Simulation summary

1. SnMe4 adsorbed on α-cristobalite SiO2(101) with 4.9 single silanols per nm², coverage 0.61 per nm², intact: RPBE-D3//r2SCAN+rVV10 (remark: the same calculation in r2SCAN+rVV10 missed its lab check) adsorption energy (negative if bound) -0.47 eV